Calculated properties

* baddeleyite-type hafnium dioxide, S–H complex ($\mathrm{S_{O}}$–$\mathrm{H_{i}}$), -1 charge state, on the oxygen site with 3 hafnium neighbors between 2.04 and 2.14 Å: r²SCAN mean Bader charge on the 2 O atoms in the lower-valued of 2 groups at 3.1 Å from the defect centre -1.35 e, Bader charge on a single O atom at 3.1 Å from the defect centre, the higher of 2 distinct values there -1.29 e, Bader partial charge q on one oxygen atom lying 3.2 Å from the defect center -1.34 e, Bader partial charge q on one oxygen atom lying 3.6 Å from the defect center -1.29 e, Bader partial charge q on one oxygen atom lying 3.7 Å from the defect center -1.30 e, Bader partial charge q on one hafnium atom lying 3.7 Å from the defect center 2.63 e
* (101) face of alpha-cristobalite SiO$_2$ carrying 4.9 hydroxyls per square nanometre as single silanols, O atom (in C7H12HfNO2; bonded to H, O and Hf; donating an H bond to O) of the adsorbed product of the step O-Hf(C5H5)(NMe2)2* + H2O2 → O-Hf(C5H5)(NMe2)(OOH)* + HNMe2 (earlier: HfCp(NMe2)3 binds at O-H and loses NMe2 as HNMe2), adsorption density 0.61 nm⁻²: r2SCAN on r2SCAN+rVV10 geometries (remark: the product may have lower forms) O Bader charge (ground state) -0.73 e
* a-Al$_2$O$_3$ functionalized with OH at 7.2 groups/nm², surface O atom (bonded to Mo of the adsorbate; 2.0 Å above the adsorbate-free surface's top heavy atom) beside reacted MoF6 (split into F5MoO (with O from the slab, with no bond to the surface) and F (on Al)), adsorption density 0.90 nm⁻²: r2SCAN on r2SCAN+rVV10 geometries (remark: one small patch, and a learned potential made the glass; the surface is metastable, as it has a lower form; includes a rearrangement of the slab; other products may be lower) O Bader charge (ground state) -0.68 e